DFT results

## alpha-Al2O3 in R-3c, C on Al's site next to Zn on Al's site, charge +2, spin 1, about C1 symmetry, nucleus: O with 3 Al at 1.79 to 1.88 Å, 2.51 Å from the atom with the most spin
hybrid DFT (HSE06) results
isotropic hyperfine interaction with the oxygen-17 nucleus: -8.72 MHz
anisotropic ¹⁷O hyperfine coupling constant b (A∥ = a + 2b): -5.24 MHz
quadrupolar coupling constant χ of oxygen-17: 3.80 MHz
electric field gradient asymmetry parameter: 0.21
local spin population from Voronoi analysis: 0.068 electrons
atomic s spin population ρs (PAW sphere): 0.003 electrons

## baddeleyite-type HfO2, W(Hf)-Si(Hf), charge +1, spin 1/2, about C1 symmetry, nucleus: O with 1 W at 1.91 Å and 2 Hf at 2.23 to 2.28 Å, 1.91 Å from the atom with the most spin
r2SCAN on HSE06 geometries results
remark: in a test radical the isotropic part was over 25% off the all-electron value
isotropic hyperfine interaction with the oxygen-17 nucleus: -0.94 MHz
anisotropic ¹⁷O hyperfine coupling constant b (A∥ = a + 2b): -5.18 MHz